Calculated properties

the transition state of the gas-phase addition W((CH3)3CN)2(N(CH3)2)2 + H2 → WH((CH3)3CNH)((CH3)3CN)(N(CH3)2)2 (singlet path) was studied in ωB97X-D3(BJ), where its H–H distance of the bond being broken equals 1.07 Å, its MBO(H–H) for the bond being broken equals 0.39, its W-H distance (forming bond) equals 1.96 Å, its Mayer bond order of the incipient W···H bond equals 0.54, its H-N distance (forming bond) equals 1.35 Å and its Mayer bond order of the incipient H···N bond equals 0.31.